Simulation summary

PbMgSeTe (P3m1) was studied in revTPSS, where its hole mass (harmonic mean over directions) equals 0.481 m_e. AlVO4 (I4_1/a) was studied in RPBE, where its hole mass (harmonic mean over directions) equals 1.500 m_e.